Computed values

crystal & system & functional & remark & result \\
\hline
non-crystalline In-Zn oxide of metal composition In:Zn = 2:1 & O atom (neighbours Zn at 1.97 Å (which has 4 O), Zn at 1.97 Å (4 O), In at 2.17 Å (6 O), In at 2.30 Å (6 O)), defect-free, quenched sample 2, 1 eV broadening, energy scale calibrated to ZnO's measured peak & r2SCAN with half a core hole & such values missed their lab check; a learned potential made the glass & leading-edge position of the O K-edge XAS at σ$_{abs}$ = 0.25 Mb 531.84 eV; O K-edge XAS centroid (528–548 eV) 538.59 eV; O K-edge XAS peak position (1st of 3 peaks) 534.2 eV; energy position of oxygen K-edge XANES peak 2 of 3 538.2 eV; energy of the 3rd of 3 peaks in the O K-edge XAS spectrum 544.8 eV \\
an N vacancy near the interface of HfO2 on GaN(0001) & 0.9 Å into the GaN from interface 2, the N face, (000-1), of GaN against HfO2, at a site bonded to 3 Ga + 1 Hf & TASK & one site in one model; the defect moves or rebonds away from this site; includes a wider rearrangement of the stack; the same calculation in HSE06 missed its lab check & defect effective U parameter centered on charge state +2 0.26 eV; defect effective U parameter centered on charge state +1 -0.58 eV \\
the reaction Mo(NH2)Br4* + H* → Mo(NH2)Br3* + HBr* on Mo/N-terminated β-Mo2N(001) & - & r2SCAN+rVV10//rev-vdW-DF2 & this method puts whole depositions too far uphill; may include the slab's own magnetism & reaction energy with each species adsorbed separately 1.34 eV \\
wurtzite aluminum nitride & P$_{Al}$ center, charge -2, P relaxed off the site & r2SCAN + T-matrix & not checked against measurements; the defect's scattering is probably a little low; a charged defect's resonance can depend on the cell's size & lowest resonance frequency in phonon scattering from the phase shifts, including broad resonances 3.1 THz \\